Simulation summary

Q: What does a fit to the RPA's screening (on r2SCAN's bands) give for anti-Ruddlesden–Popper Bi2Ca4O?
A: The inverse screening length is 1.18 Å⁻¹.

Q: What does DFT-r2SCAN give for Pt4Cu4Be8H (P4mm) (no spin)?
A: The atomic volume is 10.2 Å^3/atom.

Task: estimate the r2SCAN+U result for Mn6HgO13 (P-1, No. 2) (remark: the magnetic order is undecided).
Answer: largest atom-resolved magnetic moment 2.70 μ_B, spontaneous magnetization 0.85 T and energy by which FM order is favored over the best competing order 0.0 meV per magnetic atom

Task: estimate the the study of doping limits (r2SCAN+rVV10, against HSE06's band edges) result for SiSe2 (P42/nmc, No. 137).
Answer: E_pin(p-type) − E_VBM -1.50 eV, n-type doping limit (E_CBM − EF) -0.40 eV and larger of the n-type and p-type doping limits -0.40 eV

Task: estimate the DFT-r2SCAN result for a (110)-oriented surface of SnIr2Ti3O (Fd-3m, No. 227).
Answer: surface energy 1.74 J/m²

Q: What does DFT-r2SCAN give for AgPtW (I4mm, No. 107)?
A: The magnetic moment per atom is 0.00 μB per atom.

Task: estimate the DFT-r2SCAN result for a (023)-oriented surface of Ti4SiN2 (Cmcm, No. 63).
Answer: surface energy 2.18 J/m²

Q: What does DFT-r2SCAN give for a (130)-oriented surface of Os5Ti3Ge2 (I4/m, No. 87) (remark: may be polar)?
A: The surface energy is 2.75 J/m².

Q: What does r2SCAN+rVV10, without spin-orbit coupling, over all directions give for Zn2SiO4 (I-42d, No. 122)?
A: The electron effective mass is 0.36 m_0.

Q: What does DD-r2SCANH with spin-orbit coupling give for CsAlW2O8 (P-3m1)?
A: The theoretical band gap Eg is 8.46 eV.

Task: estimate the r2SCAN+U result for AlTiO3 (Cc).
Answer: crystal density 4.24 g/cm³ and ΔE vs. competing phases 55 meV atom⁻¹

Q: What does DFT-r2SCAN give for Cd2PbO4 (Pbam, No. 55)?
A: The atomic volume is 13.4 Å^3/atom.

Q: What does DFT-r2SCAN give for a (113)-oriented surface of Au6AgCu4Pd (Pmmm, No. 47)?
A: The WF is 4.95 eV.

Task: estimate the DFT-HSE06 result for KSb3O8 (P-3m1).
Answer: theoretical smallest valence-to-conduction band separation at the same k-point 3.74 eV, theoretical Eg (with SOC) 3.55 eV, crystal density 4.57 g/cm³ and ΔE vs. competing phases 105 meV atom⁻¹

Q: What does r2SCAN+rVV10 give for MgK2Se2 (Ibam, No. 72)?
A: The crystal density is 2.85 g/cm³, the ΔE vs. competing phases is -30 meV atom⁻¹ and the cohesive energy Ec is 3.27 eV/atom.

Task: estimate the DFT-HSE06 result for YPr2Na3O6 (C2/m, No. 12) (remark: 4f levels left out).
Answer: theoretical band gap Eg 5.61 eV

Q: What does the study of a defect in HSE06 (on r2SCAN's structures) give for a Li-on-Zn substitution in UZnO4 (P21/c, No. 14)?
A: The EC − ED (HSE06) is 2.96 eV, the defect acceptor charge transition level (CTL) relative to EV from the HSE06 hybrid functional is 0.63 eV and the ionisation energy of the defect's deepest level with respect to the nearer band edge (HSE06) is 0.63 eV.

Task: estimate the r2SCAN+U+rVV10 result for Mn2Si4O11 (P-1, No. 2).
Answer: exfoliation energy 13.7 meV/Å²

Q: What does r2SCANh give for GaCd6Mg24CuS32 (P-43m, No. 215)?
A: The formation enthalpy is -1.45 eV/atom.

Task: estimate the DFT-r2SCAN result for TaMnSb (P4/nmm).
Answer: magnetic moment per atom 0.00 μB per atom

Task: estimate the r2SCAN+rVV10 result for RbAt (Pm-3m).
Answer: ΔE vs. competing phases -256 meV atom⁻¹

Task: estimate the DFT-r2SCAN result for V6Zr4ScYN6 (Pmm2, No. 25).
Answer: K0 198 GPa

Q: What does r2SCAN+U give for a neutral Ni vacancy defect in FeNi19O20 (C2/m, No. 12) (nickel-rich environment)?
A: The formation enthalpy is 0.65 eV.

Q: What does DFT-r2SCAN give for InPdLu (P-62m, No. 189)?
A: The K0 is 101 GPa.